Calculated properties

crystal	symmetry	theory	ΔHf [eV/atom]
MgGdIr4	F-43m	PET-OMat-S (machine-learned potential)	-0.5